Computed values

We ran PBEsol on a thin (0001)-oriented layer of Ag3Au (thickness ≈ 10 Å, Cu substituted for the outermost Ag) and found that its WF is 4.83 eV.
We ran WC on the (11-20) trigonal AlBN2 surface (space group P3m1) (film thickness 8.6 Å) (remark: doubtful: it includes the strain energy of another functional's geometry) and found that its specific surface energy is 1.14 J/m^2.
We ran r2SCAN on the (11-20) AsCV2 MAX phase surface (film thickness 6.1 Å) and found that its average DOS within approximately ±0.2 eV of the Fermi level is 0.766 states/eV per atom.
We ran PBE on a neutral O interstitial in MgGeO3 (space group R32) (40-atom cell, from the pure elements) (remark: doubtful: it includes the strain energy of another functional's geometry) and found that its formation energy E_f is 2.68 eV.
We ran PBEsol on the neutral Ta vacancy (V_Ta) in trigonal C3Ta2Zr (space group P-3m1) (24 atoms per supercell) and found that its average DOS within approximately ±0.4 eV of the Fermi level is 0.264 states/eV per atom.
When the (100) tetragonal lithium manganese arsenate surface (space group I-4) (film thickness 10.0 Å) is calculated with PBE, the magnetic moment is 0.71 μB per atom.
We ran LDA on an atomically thin sheet of rhombohedral BiSbSeTe2 (space group R3m) (thickness of 3 layers) and found that its theoretical lowest direct band-gap energy E_dir is 0.274 eV.
When the (110) tetragonal GeMoSi surface (space group I4mm) (film thickness 6.9 Å) is calculated with PBE, the average DOS within approximately ±0.2 eV of the Fermi level is 0.733 states/eV per atom.
We ran SevenNet-l3i5 (machine-learned potential) on a Ge dopant on a Ga site (Ge_Ga) in tetragonal GaIn3Te4 (space group I-42m) (1/4 substitution) and found that its substitution energy E_sub is 0.82 eV.
When the (010) surface of CoNiSi2 (space group Pmc21) (5.8 Å film) is calculated with LDA, the average DOS within approximately ±0.2 eV of the Fermi level is 0.781 states/eV per atom.
When Sn2Ge3Si3 (space group P1) is calculated with PBE, the average DOS within approximately ±0.4 eV of the Fermi level is 0.066 states/eV per atom.
We ran PBEsol on the (010) orthorhombic NiPdSi surface (space group Amm2) (film thickness 22.5 Å) and found that its WF is 4.95 eV.